| compound | symmetry | system | theory | remark | result |
|---|---|---|---|---|---|
| α-quartz SiO2 | P3221 | P on Si's site next to interstitial H, charge 0 | r2SCAN | - | Bader charge of O (one atom 3.3 Å from the defect's centre) -1.62 e; Bader charge of Si (one atom 3.3 Å from the defect's centre) 3.23 e; Bader charge of O (one atom 3.6 Å from the defect's centre) -1.62 e; Bader charge of Si (one atom 3.6 Å from the defect's centre) 3.23 e; Bader charge of Si (mean over 2 atoms 3.8 Å from the defect's centre) 3.23 e; Bader charge of O (one atom 4.2 Å from the defect's centre) -1.62 e |
| InGaZnO4 (amorphous, bare surface) | - | surface O atom (bonded to 3 Zn, and to Si of the adsorbate; 1.6 Å below the adsorbate-free surface's top heavy atom) beside intact adsorbed SiCl4, adsorbed at a surface density of 0.86 × 10¹⁴ per cm² | r²SCAN on r²SCAN+rVV10 geometries | one small patch, and a learned potential made the glass; at best metastable, as a reacted form is lower | Bader charge of O (ground state) -1.42 e; Bader charge of O (with the core hole, counting its charge) -0.90 e |
| bare Si(100), with buckled dimers (p(2×2)) | - | O atom (bonded to C; 4.2 Å above the adsorbate-free surface's top heavy atom; one of 3 alike) of intact adsorbed Mo(CO)6, coverage 0.85 per nm² | r²SCAN on r²SCAN+rVV10 geometries | at best metastable, as a reacted form is lower | Bader charge of O (ground state) -1.14 e; range of the initial-state O 1s shifts over the like atoms (highest less lowest) 0.13 eV |
| monoclinic ZrO2 | P21/c | vacancy of O, charge 0, on the O site with 4 Zr at 2.15 to 2.27 Å | r2SCAN | the vacancy's electrons may be shared out unevenly | Bader charge of O (mean over 2 atoms 2.6 Å from the defect's centre) -1.38 e; Bader charge of O (one atom 2.7 Å from the defect's centre) -1.37 e; Bader charge of O (one atom 2.9 Å from the defect's centre) -1.31 e; Bader charge of O (mean over 2 atoms 3.0 Å from the defect's centre) -1.31 e; Bader charge of O (one atom 3.3 Å from the defect's centre) -1.30 e; Bader charge of O (one atom 3.6 Å from the defect's centre) -1.30 e |
| amorphous HfO2 with 6.7 OH per nm² | - | surface O atom (bonded to 3 Hf; 3.8 Å below the adsorbate-free surface's top heavy atom) beside intact adsorbed MoOCl4, coverage 0.84 per nm² | r²SCAN on r²SCAN+rVV10 geometries | one small patch, and a learned potential made the glass; at best metastable, as a reacted form is lower; a bond of the surface opens | Bader charge of O (ground state) -1.28 e; Bader charge of O (with the core hole, counting its charge) -0.78 e |
| corundum (aluminium oxide) | - | fluorine–vacancy defect pair (FO–VO), in the q = -1 charge state | r2SCAN | leaves out electrons in basins with no nucleus | Bader charge of O (mean over 2 atoms 3.7 Å from the defect's centre) -1.67 e; Bader charge of O (one atom 4.2 Å from the defect's centre) -1.71 e; Bader charge of O (one atom 4.3 Å from the defect's centre) -1.70 e |
| (110) surface of molybdenum with a 2×1 superstructure of oxygen in threefold hollows at half-monolayer coverage | - | surface O atom (bonded to 3 Mo, and to Ru of the adsorbate; 0.1 Å above the adsorbate-free surface's top heavy atom) beside reacted tricarbonyl(1,3-cyclohexadiene)ruthenium (split into C8H8O2Ru (on Mo and O) and CO (on Mo)), adsorbed at a surface density of 0.89 × 10¹⁴ per cm² | r²SCAN on r²SCAN+rVV10 geometries | other products may be lower | Bader charge of O (ground state) -1.11 e; Bader charge of O (with the core hole, counting its charge) -0.77 e |
| hydroxylated bixbyite In2O3(111), with 3.4 bridging OH per nm² | - | surface O atom (bonded to H and In, and to Hf of the adsorbate; 0.8 Å above the adsorbate-free surface's top heavy atom) beside the adsorbed product of the step O-H* + HfCl4 → O-HfCl3* + HCl, coverage 0.56 per nm² | r²SCAN on r²SCAN+rVV10 geometries | the product may have lower forms | Bader charge of O (ground state) -1.29 e; Bader charge of O (with the core hole, counting its charge) -0.91 e |